| compound | space group | system | theory | result |
|---|---|---|---|---|
| SrTe2 | I4/mcm, No. 140 | - | DFT (r2SCAN) | cell volume per atom 35.2 Å³ per atom |
| KSmS2 | R-3m, No. 166 | - | hybrid DFT (HSE06) | E_form -2.07 eV per atom |
| K2SnO3 | Pnma, No. 62 | - | hybrid DFT (HSE06) | computed bandgap 3.99 eV |
| PdCd | P4/mmm, No. 123 | wavelength: 633, thickness: 10 | r²SCAN, from the optical spectrum | Drude plasma frequency 7.23 eV |
| Cd5In2Te8 | I-4m2, No. 119 | - | Boltzmann equation in r²SCAN | fraction of the phonon thermal conductivity carried by interband tunneling at 300 K (r2SCAN BTE) 3.23 %; r2SCAN Boltzmann-transport lattice thermal conductivity anisotropy (highest/lowest direction) at 300 K 1.21; minimum principal component of κph(300 K) from the BTE at the r²SCAN level 2.40 W/mK; mean fractional phonon linewidth at T = 300 K from r²SCAN Boltzmann transport calculations 1.96 %; average lattice thermal conductivity at 300 K (r2SCAN) 2.56 W/mK |
| NaCdPO4 | Pnma | - | DFT (r2SCAN) | theoretical density 4.29 g/cc; formation energy ΔEcp relative to the most competing phases -33 meV/atom; E_coh per atom 4.63 eV per atom |
| Mg3ZnSe4 | P-43m | - | r²SCAN, harmonic | r2SCAN phonon cutoff frequency ω_max 339 cm^-1; lowest r2SCAN phonon frequency at zone-boundary points q = G/2 (negative if imaginary) 54 cm^-1; first phonon bandgap edge ratio f_upper/f_lower from r2SCAN (1 when no gap exists) 1.303 |
| LaPdCuSi2 | I-4m2, No. 119 | - | DFT (r2SCAN) | intermediate-to-maximum principal plasma frequency ratio 0.80; solar-weighted absorptance of a planar surface 45 %; daylight transmittance at a film thickness of 200 nm 0.00 %; plasmonic quality factor −ε1/ε2 at 555 nm 0.00; reflectivity R(λ = 555 nm) 43 %; reflectance contrast between polarisations at 555 nm 2 points |
| Y3GaS6 | Cmc21, No. 36 | temperature: 900, carriers: electrons, doping: 19 | phonons at Γ and the response to a field (r²SCAN+rVV10) | zero-frequency dielectric constant ε(0) given to AMSET 12.5; effective polar optical phonon energy 39 meV |
| Li2Mg2Si5O13 | P-1, No. 2 | - | DD-r²SCANH | difference between the lowest direct and fundamental band gaps (E_dir − Eg) in DD-r2SCANH 0.02 eV |
| C4N4Te | P212121, No. 19 | - | DFT (r2SCAN) | maximum zone-center phonon frequency without the nonanalytic correction 2287 cm^-1; frequency of the most intense Raman mode in the 120–400 cm⁻¹ range 324 cm^-1; differential Raman cross-section per unit volume of the most intense peak between 120 and 400 cm⁻¹ 308.6 10⁻⁹ per cm and steradian; integrated intensity of the strongest Raman peak between 120 and 400 cm⁻¹ relative to the whole spectrum 7 %; total Raman scattering efficiency in the 120–400 cm⁻¹ range (excluding LO modes) 604.5 10⁻⁹ per cm and steradian |
| Sc4Ga2O | I4/mmm, No. 139 | - | DFT (PBEsol) | theoretical density 4.42 g/cc; formation energy ΔEcp relative to the most competing phases 59 meV/atom; electronic density of states at the Fermi level N(EF) 0.43 per eV per atom |
| Ba4Ag2O7 | P21/c, No. 14 | - | r²SCAN+U | shear modulus μ 40 GPa; elastic modulus (E) 104 GPa |
| Mg6MnO8 | Fm-3m | - | r²SCAN+U | r2SCAN+U BTE phonon MFP at 50% thermal conductivity accumulation at 300 K 43.7 nm; 4-phonon to total scattering rate ratio τ_4ph⁻¹/τ_tot⁻¹ for heat-carrying modes (phonon BTE, r2SCAN+U, 300 K) 3.7 %; gain in phonon thermal conductivity at 300 K with a single isotope per element (r2SCAN with a Hubbard U) 3.0 % |
| Fe2TiO5 | Cmcm | - | r²SCAN+U with independent particles and r²SCAN+U's gap, at 589 nm | birefringence at 589 nm (if below the direct band gap) 0.037; index of refraction at λ = 589 nm (if hν is below the direct bandgap) 2.56 |
| Fe3Co3Si2 | R3m, No. 160 | - | DFT (r2SCAN) | shear modulus μ 126 GPa; elastic modulus (E) 322 GPa |
| Mg4FeRh5 | P4/mmm, No. 123 | - | DFT (r2SCAN) | theoretical density 7.67 g/cc; formation energy ΔEcp relative to the most competing phases 3 meV/atom; E_coh per atom 4.31 eV per atom; electronic density of states at the Fermi level N(EF) 0.36 per eV per atom |
| Mg2GeO4 | Fd-3m | - | DFT (r2SCAN) | r2SCAN electronic dielectric constant 3.14 |
| MgGeTeO6 | P-31c | - | DFT (r2SCAN) | magnetization M 0.00 μB/atom |
| Nb2Se9 | P-1 | - | r²SCAN+rVV10 | shear modulus μ 12 GPa; elastic modulus (E) 30 GPa |
| Sc4GaTe3 | P2/c, No. 13 | - | r²SCAN+rVV10 | E_form -1.19 eV per atom |
| BaCaSn | Pnma, No. 62 | temperature: 300, bands: hse06, carriers: electrons, doping: 19 | phonons at Γ and the response to a field (r²SCAN) | zero-frequency dielectric constant ε(0) given to AMSET 26.0; effective polar optical phonon energy 15 meV |
| Tc6Ru2H | Fm-3m, No. 225 | - | DFT (r2SCAN) | cell volume per atom 12.8 Å³ per atom |
| Zn2TeSe | R3m, No. 160 | - | r²SCAN+rVV10 | phononic thermal conductivity κph parallel to the crystallographic a axis at 300 K from the BTE at the r2SCAN level 12.32 W/mK; κL along b at 300 K (r2SCAN, phonon BTE) 12.32 W/mK; c-axis lattice thermal conductivity at 300 K from the Boltzmann transport equation with r2SCAN 11.59 W/mK; phonon mean free path at which the normalized cumulative κL reaches 0.5 (BTE with r2SCAN, T = 300 K) 99.4 nm; isotopically pure average lattice thermal conductivity at 300 K (r2SCAN, BTE) 12.61 W/mK; four-phonon (4ph) share of scattering among the phonons responsible for heat transport at 300 K from the Peierls–Boltzmann equation in r2SCAN 17.3 % |